The (100) surface of RbLiCl2 (space group P4/nmm) (11.8 Å film) was studied in hybrid DFT (HSE06), where its calculated band gap equals 6.08 eV.